Calculated properties

At the r2SCAN on HSE06 geometries level, As on Hf's site in monoclinic HfO2 (P21/c) (charge -2, spin 1/2, about C1 symmetry, nucleus: As with 2 O at 1.85 to 1.86 Å, part of the defect and with the most spin) (remark: this charge is never the stable one) shows a quadrupole coupling eQVzz/h of ⁷⁵As of -265 MHz and a net spin on the atom (in its Voronoi cell) of 0.596 electrons.
According to ωB97M-V//ωB97X-D3(BJ), the gas-phase dissociation GeH2Et2⁺ → GeHEt2 + H⁺ (remark: not checked against measurements) has a dissociation energy at 0 K of 8.09 eV.
According to ωB97M-V//r2SCAN+rVV10, the reaction O-H* + GeCl4 → O-GeCl3* + HCl on amorphous Al2O3 with 7.2 OH per nm² (1.11 nm² cell) (remark: not checked against measurements; one patch of a glass that a learned potential made; the slab has a lower form) has a reaction energy (from the separated reactants to the adsorbed products) of -0.78 eV, a reaction energy (from the separated reactants to the separated products) of -0.38 eV and a desorption energy of the gaseous product of 0.40 eV.
At the r2SCAN meta-GGA level, a Zn atom (bonded to 4 O; 3.53 Å from the defect) at interstitial H (charge -1; as H on metal; nearest metals Zn at 1.7 Å, In at 1.9 Å, Zn at 2.5 Å, Zn at 3.2 Å and In at 3.3 Å) in indium zinc oxide (amorphous, 1 In per 1 Zn) (remark: such values missed their lab check; a learned potential made the glass; usually not the lowest form at this charge) shows a quadrupole coupling C_Q of ⁶⁷Zn of -22.4 MHz and a field-gradient asymmetry η of 0.47.